First-principles data

Calculations on Hg7ZnSe3Te5 in R3m (+0.75% biaxial strain in the (0001) plane) with PET-OMAD-S (machine-learned potential) yield a strain energy E_s of 0.817 meV atom⁻¹ and an avg. in-plane stress (+ = tension) of 0.550 GPa.